Computed values

r2SCAN+rVV10 predicts that Mn$_{2}$Te$_{2}$Se (space group No. 166) has a compression modulus of 35 GPa.
r2SCAN gives HfZrFe4 (space group F-43m) a compression modulus of 144 GPa.